Calculated properties

Formula; Symmetry; System; Functional; Net spin moment (charge -3) [μB]
monoclinic HfO2; P21/c; In on Hf's site next to Sr on Hf's site; HSE06; 0